RPA@PBEsol gives Mn2CuGa in P4/mmm (remark: doubtful: it includes the strain energy of another functional's geometry) a formation enthalpy of -0.1 eV/atom.
r2SCAN predicts that tetragonal magnesium antimonate in P-421m has an electron effective mass m* of 0.25 mₑ.
LDA gives AlAsO4 in C2221 (-2% biaxial strain in the (001) plane) a direction-averaged hole mass mh (harmonic mean) of 2.586 mₑ.
r2SCAN gives a 2D form of cadmium iodide an average in-plane Young's modulus Y2D of 24.35 N/m.
PBEsol gives AgHg2InSe2S2 in Pc a formation enthalpy of -0.3 eV/atom.
rVV10 gives UIr6Ge6 in P6/mmm (remark: not the ground state) a net spin moment of 0.2 μ_B/atom.
HSE06 predicts that InAlPAs in P3m1 has a unit-cell edge length a of 4.071 Å, a c lattice constant of 6.736 Å, a calculated density of 4.255 g cm⁻³, a mean nearest-neighbor separation of 2.477 Å, a shortest bond length from As to its first coordination sphere of 2.452 Å and a longest As–neighbour distance in the first coordination sphere of 2.568 Å.
PBEsol predicts that tetragonal AuCu2Sn in P4/mmm has a min. optical phonon freq. at Γ (imag. as negative) of 68.98 1/cm.